First-principles data

Crystal & Symmetry & Case & Theory & Remark & (1-/3-) CTL above the VBM [eV] \\
\hline
HfO2 & Pca21, No. 29 & point defect In_Hf & PBE0 & some electrons of In_Hf(-3) may be the host's own; the host may rearrange around In_Hf(-3) & 6.04 \\